tetragonal LiHo3Se4 in I4/mmm, no. 139 by r2SCAN (remark: 4f levels left out) => calculated E_g 0.00 eV